DFT results

According to DFT (PBEsol), a neutral Nb-on-Zr antisite (NbZr) in ZrNbB2 in Amm2 (28-atom cell) has a density of states N(E) averaged over approximately EF ± 0.4 eV of 0.393 states/eV per atom.